formula  symmetry  system  functional  result
BaCuAs₂  No. 166  at the lattice parameters of BaRhAs₂  optB88-vdW  D(E) averaged from about 0.2 eV below to about 0.2 eV above EF 0.600 states/eV per atom; avg. Fermi velocity vF 4.897 10⁵ m/s
ordered Hg₀.₆Zn₀.₄Te  No. 160  -  Stillinger-Weber (force field)  cell volume per atom 31.4 A^3/atom